DFT results

[PET-MAD-S 1.6 (machine-learned potential)] Zr2Mo2C3N [R-3m, #166]: elastic constant C44 = 101.7 GPa
[LDA] indium sulfide (In2S3) [R-3m, #166]: elastic constant C44 = 19.28 GPa, Poisson's ratio (Hill average) = 0.262